Calculated properties

| compound | symmetry | functional | density of states N(E) averaged over approximately EF ± 0.2 eV [states/eV per atom] | Fermi velocity averaged over the Fermi surface [10⁵ m/s] | direction-averaged ωp [eV] | bare in-plane plasma frequency ωp,ab [eV] | ωp ∥ c [eV] | product of resistivity and electron mean free path, averaged over directions [10⁻¹⁶ Ω m²] |
|---|---|---|---|---|---|---|---|---|
| Pd2ZnAl | P4/mmm | r2SCAN | 0.343 | 8.563 | 7.484 | 7.373 | 7.702 | 8.435 |